First-principles data

Calculations on VCrH4 [P4/mmm, tetragonal] (spin polarization neglected) with DFT (r2SCAN) yield an E_f of -0.05 eV atom⁻¹.
Calculations on BiAs [Fm-3m, cubic] with r²SCAN+rVV10 yield a volume of 26.5 Å3/atom.
Calculations on NbVS3 [P6_322, hexagonal] with r²SCAN+rVV10 yield an E_f of -1.35 eV atom⁻¹.
Calculations on W4MnSi2 [I4/mcm] with DFT (r2SCAN) yield an E_f of 0.00 eV atom⁻¹.
With r²SCAN+rVV10, we obtain for ZrO(NO3)2 [C2/c, monoclinic] a calculated Eg of 3.60 eV.
With r²SCAN+rVV10, we obtain for VTe2 [P-1] a largest atomic magnetic moment of 2.29 μ_B, a magnetization of 0.29 T, a magnitude of the spin polarisation P at the Fermi energy of 15 % and an E(lowest non-FM order) − E(FM) of 41.7 meV per magnetic atom.
Calculations on Fe5Pt2 [C2/m, monoclinic] with DFT (r2SCAN) yield an E_f of -0.20 eV atom⁻¹.
Calculations on CaF2 [P4_2/mnm, tetragonal] with the RPA on formation and cohesion (on r²SCAN's orbitals) yield a formation energy E_f at the RPA level of -4.11 eV atom⁻¹ and an E_coh (RPA) of 5.11 eV atom⁻¹. As measured, CaF2 (Fm-3m) has a formation enthalpy of -1228 kJ/mol (298 K) and a cohesive energy of 5.36 eV per atom (heats of formation).
Calculations on Ir2OS3 [P2/m, monoclinic] with r²SCAN+rVV10 yield a volume of 15.2 Å3/atom.
Calculations on AgMoPO4F2 [P-1] with r²SCAN+rVV10 (remark: the magnetic order is undecided) yield a magnetization M of 0.07 Bohr magnetons per atom.
Calculations on Cu2Au6Al [P4_2/mnm, tetragonal] with DFT (r2SCAN) yield an E_f of -0.15 eV atom⁻¹.
With hybrid DFT (HSE06), we obtain for Al4GeO8 [Cmm2] a calculated Eg of 5.95 eV.